antiperovskite Ca$_{3}$OSn by G0W0 from HSE06 with spin-orbit coupling => inversion energy by G0W0 (negative if inverted) 0.54 eV, margin of the class by G0W0 0.54 eV, lasting inversion energy by G0W0 0.54 eV
trigonal Br$_{3}$Mg$_{2}$PSn [P-3m1, trigonal] by r2SCAN+rVV10 => density 4.14 g/cm³, energy above competing phases 30 meV/atom, cohesive energy 3.34 eV/atom, states at Fermi level 0.15 per eV per atom
KV2I6 [C2/m] by r2SCAN+U+rVV10 => computed least direct gap 0.27 eV
triclinic Ga$_{5}$O$_{4}$Ru [P-1, triclinic] by DFT (r2SCAN) => density 7.41 g/cm³, energy above competing phases 130 meV/atom, cohesive energy 4.59 eV/atom
Mn3NiC [Pm-3m] by DFT (r2SCAN) => shear modulus 84 GPa, Young's modulus 207 GPa
tetragonal Fe$_{4}$Ir$_{6}$Sn$_{8}$Ta$_{7}$Ti [P-4m2, tetragonal] by DFT-PBEsol => net magnetic moment 0.0 μB per atom
AlSnTaO6 [P321] by r2SCAN+rVV10 => net magnetic moment 0.0 μB per atom
orthorhombic Al$_{5}$NaP$_{4}$Te$_{2}$ [Amm2, orthorhombic] by a learned potential, on a structure that the potential relaxed and DFT didn't => volume by a learned potential, on a structure that it relaxed and DFT didn't 23.27 Å³ per atom, formation energy by a learned potential, on a structure that it relaxed and DFT didn't -0.752 eV per atom, energy above rivals by a learned potential, on a structure that it relaxed and DFT didn't 38 meV per atom
monoclinic Ba$_{3}$Mn$_{3}$O$_{7}$ [Cc, monoclinic] by hybrid DFT (HSE06) => volume 16 Å³ per atom
orthorhombic Ag$_{2}$FeMg [Pmma, orthorhombic] by DFT (r2SCAN) => density 7.54 g/cm³, energy above competing phases 73 meV/atom, cohesive energy 3.07 eV/atom, states at Fermi level 0.39 per eV per atom
K3PdO2 [Pnma] by DFT (r2SCAN) => largest atomic moment 0.45 μB, magnetisation 0.00 T, lead of parallel spins over the best other order -43 meV per magnetic atom
tetragonal CoHf$_{2}$Mn [P4/mmm, tetragonal], (101) facet by DFT (r2SCAN) => surface energy 2.2 J/m²
CuRuO3 [Im-3] by r2SCAN+U => bulk modulus 239 GPa
triclinic AsCaK$_{8}$O$_{24}$ReSrW$_{4}$ [P1, triclinic] by hybrid DFT (HSE06) => formation energy -2.2 eV per atom
cubic B$_{2}$Be$_{7}$C$_{2}$Si [Fd-3m, cubic] by DFT (r2SCAN) => bulk modulus 187 GPa
monoclinic AgNiSr [P2$_{1}$/m, monoclinic] by DFT (r2SCAN) (remark: the magnetic order is undecided) => net magnetic moment 0.2 μB per atom
monoclinic HfO$_{5}$Ti$_{3}$ [Cm, monoclinic] by r2SCAN+U => formation energy -2.9 eV per atom
monoclinic HfMg$_{3}$O$_{5}$ [Pc, monoclinic] by DFT (r2SCAN) => volume 11 Å³ per atom
Ba4SnC3 [C2/m] by AFQMC on cohesion (against r2SCAN) => correction by AFQMC to the cohesive energy -0.18 eV per atom
InAl4As5 [P21] by r2SCAN+rVV10 => computed band gap 1.9 eV
tetragonal Ir₅Bi [P4/nmm] by DFT (r2SCAN) => computed band gap 0.0 eV
orthorhombic O$_{6}$SnWZn [Pbcn, orthorhombic] by r2SCANh => computed least direct gap 4.53 eV, density 7.63 g/cm³
hexagonal Fe$_{9}$GaLu$_{2}$ [P-6m2, hexagonal] by DFT (r2SCAN) => largest atomic moment 2.73 μB, magnetisation 1.41 T, size of the spin polarisation at Fermi level 26 %, lead of parallel spins over the best other order 36 meV per magnetic atom
orthorhombic InN$_{2}$Y [Cmcm, orthorhombic] by DFT (r2SCAN) => computed band gap 1.4 eV